Computed values

Compound; Case; Functional; Remark; Isotropic ⁶⁹Ga hyperfine coupling a [MHz]; Axial ⁶⁹Ga hyperfine coupling b (A∥ = a + 2b) [MHz]
monoclinic gallium oxide; complex of Ga-site Mg and O-site N, charge +3, spin 1/2, on the O site with 3 Ga at a mean 1.91 Å and the Ga site with 6 O at a mean 2.00 Å, about C1 symmetry, nucleus: Ga with 4 O at 1.77 to 1.98 Å, 2.58 Å from the atom with the most spin; PBEsol on HSE06 geometries; the isotropic part lacks core polarization; 108; 8.65
wurtzite gallium nitride; Ga-site Ru, charge 0, spin 1/2, about Cs symmetry, nucleus: Ga with 4 N at 1.95 to 1.96 Å, 3.24 Å from the atom with the most spin, mean of 2 alike; r2SCAN on HSE06 geometries; "the isotropic part lacks core polarization; in a test radical the isotropic part was over 25% off the all-electron value"; 54.1; 2.18
cubic gallium arsenide; Ga-site Cr, charge 0, spin 3/2, about C3v symmetry, nucleus: Ga with 4 As at 2.44 to 2.45 Å, 4.1 Å from the atom with the most spin, mean of 3 alike; HSE06; the isotropic part lacks core polarization; 39.4; 1.52